Calculated properties

silanol-terminated SiO₂ (α-cristobalite, (101) face) with 4.9 single ≡Si–OH sites per nm², C atom (in C8H23HfN4; bonded to 3 H and N; C-N 1.45 Å; one of 2 alike) of the adsorbed product of the step O-Hf(NEtMe)3* + Me2NNH2 → O-Hf(NEtMe)2(NHNMe2)* + HNEtMe (earlier: Hf(NEtMe)4 binds at O-H and loses NEtMe as HNEtMe), coverage 0.61 per nm²; HSE06 ΔSCF on r²SCAN+rVV10 geometries (remark: its lab check passed, but had no case like this; the product may have lower forms); core-level C 1s binding energy (from the vacuum level of the adsorbate-free surface, calibrated to one measured line) 290.66 eV
bare α-Al2O3(0001), C atom (in C6H18N3Zr; bonded to 3 H and N; C-N 1.47 Å; one of 5 alike) of reacted ZrCp(NMe2)3 (split into C6H18N3Zr (on Al and O) and C5H5 (on Al)), coverage 0.73 per nm²; HSE06 ΔSCF on r²SCAN+rVV10 geometries (remark: its lab check passed, but had no case like this; other products may be lower); core-level C 1s binding energy (from the vacuum level of the adsorbate-free surface, calibrated to one measured line) 290.92 eV
bare (110)-oriented molybdenum surface, C atom (bonded to 2 H, C and Ru; one of 2 alike) of intact adsorbed tricarbonyl(2,3-dimethylbutadiene)ruthenium, coverage 0.89 per nm²; PBEsol ΔSCF on r²SCAN+rVV10 geometries (remark: its lab check passed, but had no case like this; at best metastable, as a reacted form is lower); core-level C 1s binding energy (from the Fermi level, calibrated to one measured line) 283.82 eV
hydroxylated monoclinic HfO2(-111), with 2.3 terminal OH and 2.3 bridging OH per nm², C atom (bonded to 3 H and C; one of 4 alike) of intact adsorbed Si(OEt)4, coverage 0.76 per nm²; HSE06 ΔSCF on r²SCAN+rVV10 geometries (remark: its lab check passed, but had no case like this); core-level C 1s binding energy (from the vacuum level of the adsorbate-free surface, calibrated to one measured line) 289.75 eV